Computed values

HISS run on NbW3 intermetallic (space group P4/mmm, #123) finished: bulk elastic modulus = 303 GPa
LDA run on Sn2Bi2Te5 (space group P-3m1) finished: bulk elastic modulus = 42 GPa
SevenNet-0+D3(BJ) (machine-learned potential) run on SnBr2I2 (space group C2/c, #15) finished: bulk elastic modulus = 9 GPa
HSE run on Na6OS2 (space group P-3m1) finished: bulk elastic modulus = 35 GPa
N12 run on Au2CdSiTe4 (space group I-42m, #121) finished: bulk elastic modulus = 51 GPa
GGA-PBEsol run on CsRb7Te4 (cesium rubidium telluride) (space group Pm, #6) finished: bulk elastic modulus = 12 GPa
PET-MAD-S 1.6 (machine-learned potential) run on AlInF4 (aluminum indium fluoride) (space group C2/c, #15) finished: bulk elastic modulus = 45 GPa
GGA-PBEsol run on CaTiNi2 intermetallic (space group P4/mmm, #123) finished: bulk elastic modulus = 92 GPa
MACE-MPA-0 (machine-learned potential) run on HfNb5N6 (hafnium niobium nitride) (space group P-6m2, #187) finished: bulk elastic modulus = 343 GPa
SevenNet-0 (machine-learned potential) run on Sr2CaMg3 intermetallic (space group P4/mmm, #123) finished: bulk elastic modulus = 20 GPa
rVV10 run on W2HfMoS8 (tungsten hafnium molybdenum sulfide) (space group P3m1, #156) finished: bulk elastic modulus = 55 GPa
PET-OMat-S (machine-learned potential) run on ZnAl2SnAs4 (space group I-42m) finished: bulk elastic modulus = 59 GPa
rVV10 run on HfMoSe2Te2 (space group P3m1, #156) finished: bulk elastic modulus = 35 GPa
GGA-PBEsol run on CaWF6 (calcium tungsten fluoride) (space group Fm-3m, #225) finished: bulk elastic modulus = 62 GPa
GGA-PBEsol run on Ga4PAs2Sb (space group I-42m, #121) finished: bulk elastic modulus = 67 GPa
r²SCAN run on Pd4GeSi (space group P4/mmm, #123) finished: bulk elastic modulus = 161 GPa
GGA-PBEsol run on ScHfCuZn intermetallic (space group P4mm, #99) finished: bulk elastic modulus = 107 GPa
PET-MAD-S 1.6 (machine-learned potential) run on TiTaNbMo3 intermetallic (space group Cmm2, #35) finished: bulk elastic modulus = 154 GPa
PET-OMat-S (machine-learned potential) run on MgGa2Ge (magnesium gallium germanide) (space group P4/mmm, #123) (remark: doubtful: it relaxed to a cell whose proportions differ from the given one's by over 8%) finished: bulk elastic modulus = 57 GPa
GGA-PBEsol run on Cr2In intermetallic (space group I4/mmm, #139) finished: bulk elastic modulus = 176 GPa
GGA-PBEsol run on Ti3MoAl2 intermetallic (space group P4/mmm, #123) finished: bulk elastic modulus = 134 GPa
MACE-MPA-0 (machine-learned potential) run on K2BaPtO4 (space group I-4m2) finished: bulk elastic modulus = 47 GPa
PET-OMAD-S (machine-learned potential) run on AgInS2 (silver indium sulfide) (space group P3m1, #156) finished: bulk elastic modulus = 71 GPa; vs measured: AgInS2 (chalcopyrite, I-42d): bulk modulus 54.1 GPa
PET-OMat-S+D3(BJ) (machine-learned potential) run on MgHgZn2Te4 (magnesium mercury zinc telluride) (space group I-42m, #121) finished: bulk elastic modulus = 43 GPa